Computed values

Task: estimate the MACE-MPA-0 (machine-learned potential) result for PdNi$_7$Si$_8$ (space group Cm) (-1% biaxial strain in the (001) plane).
Answer: volume 12.3 Å3/atom